1. ScCd₃(101̄0) slab (P6₃/mmc): r²SCAN+rVV10 surface energy 1.01 J/m2
2. lithium hydrosulfide(211) slab (Pcca): r²SCAN+rVV10 surface energy 0.41 J/m2